{"formula": "methylated amorphous SiO2 (a model of SiOCH), with 2.8 Si-CH3 and 1.4 OH per nm², carrying the product of O-H* + Ru(C6H6)(chd) → O-Ru(C6H6)(chd·H)*", "case": "H2 adsorbed, surface cell area 1.45 nm²", "xc": "r2SCAN+rVV10", "remark": "one patch of a glass that a learned potential made; the slab may have a lower form", "interatomic distance of the closest molecule–surface hydrogen–hydrogen pair [Å]": 2.45, "net molecular charge in the adsorbed state (Bader partitioning) [e]": 0.00}
{"formula": "loss of the N(CH3)2 ligand from Al(N(CH3)2)Br2* to form AlBr2* and N(CH3)2* on the Al-terminated (110) surface of Al3Ti", "xc": "optB88-vdW//rev-vdW-DF2", "remark": "this method puts whole depositions too far uphill", "ΔE_rxn (species adsorbed separately) [eV]": 0.29}
{"formula": "low-density a-InGaZnO4 model with ρ = 4.75 g·cm⁻³", "case": "O atom (bonded to 1 In and 2 Ga; 2.98 Å from the defect) at an O vacancy holding one H (charge -1; as H on metal; the missing O was bonded to 1 Ga and 2 Zn; nearest metals Ga at 1.8 Å, Zn at 2.3 Å, Zn at 2.7 Å, In at 3.1 Å and Ga at 3.8 Å)", "xc": "LAK on r2SCAN geometries", "remark": "such values missed their lab check; a learned potential made the glass; metals trap two of the electrons, and in HSE06 such forms are almost never as stable as charge +1", "C_Q (e²qQ/h) of ¹⁷O [MHz]": 4.05}
{"formula": "2H-AlN", "case": "Si–vacancy defect pair (SiAl–VAl), charge -2, atom: N with 1 Si at 1.68 Å and 2 Al at 1.83 to 1.84 Å, 1.7 Å from the defect", "xc": "HSE06 ΔSCF on r2SCAN geometries", "remark": "such values missed their lab check", "N 1s core-level shift (CLS) referenced to the ideal bulk crystal [eV]": -1.61}
{"formula": "polar o-ZrO2 with 12.5% of the cations replaced by Fe and 3.12% of the O sites left vacant as compensation", "case": "fully relaxed, single Zr28Fe4O62 SQS", "xc": "r2SCAN+rVV10", "crystal density [g/cm3]": 5.804, "ω_eff of the polar phonons [cm⁻¹]": 283}
{"formula": "polar orthorhombic ZrO2 containing Ge on 3.12% of cation sites and uncompensated V_O on 3.12% of O sites", "case": "stress-free, one Zr31GeO62 SQS, homogeneous ferroelectric reversal, oxygen shifting across the cation planes via the Pbcm phase", "xc": "r²SCAN", "remark": "the same calculation in r2SCAN+rVV10 missed its lab check; real films switch at far lower fields", "theoretical intrinsic coercivity from the steepest slope of the polarization-reversal path, forward [MV/cm]": 12.4, "ideal coercive field from the steepest point of the switching energy profile, backward [MV/cm]": 12.4}
{"formula": "stepped H-terminated 4H-SiC(000-1) surface with bilayer-high steps", "case": "reaction SiH4(g) + H* → SiH3* + H2(g) (exchange with a surface group; the molecule's Si atom gives one of its own H atoms to the leaving group, and takes the surface's) at a surface Si atom at a step's edge, 2.62 nm² supercell", "xc": "HSE06-D3(BJ)//r2SCAN+rVV10", "remark": "not checked against measurements", "adsorption energy of the reactant before it reacts (negative values mean binding) [eV]": -0.30, "reaction energy from separated reactants to separated products [eV]": 0.07, "reaction energy excluding product desorption (separated reactants to adsorbed products) [eV]": 0.04, "desorption energy of the volatile product [eV]": 0.04}
{"formula": "ceria (CeO2)", "sg": "Fm-3m", "case": "Ga incorporated on the Ce sublattice (GaCe)", "xc": "HSE", "remark": "r2SCAN misplaces the host's 4f levels; the host's gap may be too narrow; not checked against measurements", "triple donor level (3+/2+) above Ev [eV]": 0.90, "triple donor level (3+/2+) below Ec [eV]": 2.72, "double donor level (2+/1+) above Ev [eV]": 1.26, "double donor level (2+/1+) below Ec [eV]": 2.37, "transition level (1+/1−) above Ev [eV]": 1.69, "transition level (1+/1−) below Ec [eV]": 1.94}
{"formula": "diamond cubic Si", "case": "Ru interstitial (Ru_i), charge +1, spin 1/2, about D2d symmetry, nucleus: Si with 4 Si at 2.33 to 2.40 Å and 1 Ru at 2.44 Å, 2.44 Å from the atom with the most spin, mean of 4 alike", "xc": "HSE", "remark": "the isotropic part lacks core polarization", "²⁹Si isotropic hf coupling (Axx + Ayy + Azz)/3 [MHz]": -8.82, "A_dip(²⁹Si) (A∥ = A_iso + 2A_dip) [MHz]": -8.53}
{"formula": "gas-phase dissociation AcOMe⁺ → OAc⁺ (rearranged) + CH3", "case": "parent molecule: methyl acetate", "xc": "ωB97M-V//ωB97X-D3(BJ)", "remark": "not checked against measurements", "ΔE_diss(0 K) [eV]": 1.32}
{"formula": "amorphous gallium zinc oxide with an atomic Ga:Zn ratio of 1:1", "case": "O atom (bonded to 2 Ga and 1 Zn; 3.69 Å from the defect) at interstitial H (charge +1; as a hydroxyl; nearest metals Ga at 2.3 Å, Zn at 2.3 Å, Ga at 2.4 Å, Ga at 2.6 Å and Zn at 2.8 Å)", "xc": "HSE06 on r2SCAN geometries", "remark": "such values missed their lab check; a learned potential made the glass", "C_Q (e²qQ/h) of ¹⁷O [MHz]": 5.47}
{"formula": "first intermediate in the aqueous cleavage of the Ge-H bond of GeH(SiH3)F-H (a cluster model of SiGe) by OH⁻", "case": "3 further explicit waters, etchant at 1 mol/L, associative path; at this point: adduct", "xc": "B3LYP-D4/C-PCM", "Ge–H distance to the leaving group [Å]": 1.538, "d(Ge–O) of the new bond [Å]": 1.949, "angle subtended at the central atom by the added group and the leaving group [degrees]": 96}
{"formula": "P substituting for Co at the Σ5 (310)[001] symmetric tilt grain boundary in fluorite CoSi2", "case": "GB solute coverage = 1.12 atoms nm⁻²", "xc": "PBEsol + Landauer transport", "remark": "the same calculation in r2SCAN missed its lab check on pure metals' clean boundaries; a lower structure may exist; may not be converged", "RA_doped − RA_clean [fΩ m²]": 0.29, "RA [fΩ m²]": 2.52, "electron reflection coefficient R (mean) [%]": 67.0, "ballistic Landauer conductance per unit area [×10¹⁵ S/m²]": 0.2665}
{"formula": "α-Al2O3", "case": "Au interstitial (Au_i), μ_tot(q = +2) = 1 μB, μ_tot(q = +1) = 0 μB", "xc": "HSE", "remark": "the same atoms are lower as another defect; it has rearranged away from the named sites; such energies were too low in their lab check", "vertical luminescence energy for conduction-band electron capture, initial defect charge +2 [eV]": 3.56, "vertical excitation energy from the defect level to the CBM, initial charge state +1 [eV]": 6.58, "vertical emission energy for radiative hole capture at charge state +1 [eV]": 1.53, "vertical hole photoionization energy of the defect in charge state +2 [eV]": 4.55}
{"formula": "beta-Ga2O3", "sg": "C2/m", "case": "C on O's site, on the O site with 3 Ga neighbours at a mean 1.91 Å, net spin 0 μB at charge +4 and 1 μB at charge +3, in a metastable form at charge +4", "xc": "HISS", "remark": "it has rearranged away from the named sites; one charge is never the lowest (negative U); an unsure charge correction; such barriers missed their lab check, and real ones can be far lower", "Marcus barrier height for electron trapping at the defect with charge +4 [eV]": 0.10}
{"formula": "HfSiO4", "sg": "I41/amd", "case": "Ge on Hf's site, charge 0, atom: O with 1 Si at 1.60 Å and 1 Hf at 2.02 Å, 2.7 Å from the defect", "xc": "HSE06 ΔSCF on r2SCAN geometries", "remark": "such values missed their lab check", "O 1s core-level shift (CLS) referenced to the ideal bulk crystal [eV]": -0.80}
{"formula": "the gas-phase dissociation ZrCp2Cl2 → ZrCp2Cl + Cl", "xc": "PBE0-D3(BJ)//ωB97X-D3(BJ)", "remark": "not checked against measurements", "0 K bond dissociation energy [eV]": 4.32}
{"formula": "polar orthorhombic (Pca21) HfO2 with Lu on 3.12% of the cation sites and Ta on 3.12% of the cation sites", "case": "fully relaxed at zero stress, one Hf30LuTaO64 special quasirandom structure, uniform switching path that exchanges the polar and spacer layers", "xc": "r²SCAN", "remark": "the same calculation in r2SCAN+rVV10 missed its lab check; another path to the same state is lower; real films switch at far lower fields", "theoretical intrinsic coercivity from the steepest slope of the polarization-reversal path, forward [MV/cm]": 18.6, "ideal coercive field from the steepest point of the switching energy profile, backward [MV/cm]": 17.6}
{"formula": "Ne + Si system (two neutral atoms in free space)", "case": "collision: head-on, energy: CM frame, electronic state: lowest found", "xc": "scalar-relativistic LDA", "remark": "not checked against measurements", "distance of closest approach r0 at E = 1000 eV [Å]": 0.3408, "distance of closest approach r0 at E = 3000 eV [Å]": 0.2083}
{"formula": "clean Ge(001)-2x1", "case": "reaction SiH2Cl2(g) → SiHCl2* + H* (dissociative adsorption; SiHCl2 goes to the P atom and H to the Ge atom) at the two atoms of one dimer (bare Ge and bare P), 2.56 nm² supercell", "xc": "rev-vdW-DF2//r2SCAN+rVV10", "remark": "r2SCAN+rVV10 missed its lab check on barriers", "activation barrier relative to the adsorbed state [eV]": 0.44, "ΔETS with reactants at infinite separation as reference [eV]": 0.00, "energy barrier of the reverse step [eV]": 1.30, "energetic span δE, max(Ej − Ei) with state j after state i [eV]": 0.44}
{"formula": "bare Co(0001) surface", "case": "C atom (bonded to 3 H and C) of intact adsorbed acetic acid, adsorbed at a surface density of 1.19 × 10¹⁴ per cm²", "xc": "RPBE ΔSCF on r2SCAN+rVV10 geometries", "remark": "the hole is probably overscreened in this small cell", "BE(C 1s) relative to the Fermi edge with single-line experimental calibration [eV]": 286.01}
{"formula": "the gas-phase reaction WOF4(NH3) → WOF4 + NH3", "xc": "a collision-limit estimate on CCSD(T)//PBE0-D3(BJ)", "remark": "not checked against measurements", "upper limit of log10 k∞ (k∞ in s⁻¹) at 200 °C": 5.6, "upper limit of log10 k∞ (k∞ in s⁻¹) at 300 °C": 7.6, "upper limit of log10 k∞ (k∞ in s⁻¹) at 400 °C": 9.0}
{"formula": "the gas-phase reaction SiH3OCH(CH2N(CH3)2)(CH3) → SiH3OCH(CH2NCH3)(CH3) + CH3", "xc": "RPBE//PBE0-D3(BJ)", "remark": "not checked against measurements", "ΔH_rxn at 298 K [kJ mol⁻¹]": 267.3}
{"formula": "gas-phase dissociative electron attachment e⁻ + SnCl4(OMe2) → SnCl3(OMe2)⁻ (as loosely held pieces) + Cl", "xc": "r2SCAN-D4//ωB97X-D3(BJ)", "remark": "not checked against measurements", "minimum energy thermochemically required for the reaction at 0 K [eV]": -0.39}